At the hybrid DFT (HSE06) level, CoSe2 (C2/m, monoclinic) (under 3 GPa) shows a calculated bandgap of 0.00 eV. As measured, CoSe2 (phase not stated) at ambient pressure has a band gap of 0 eV (a metal, no gap).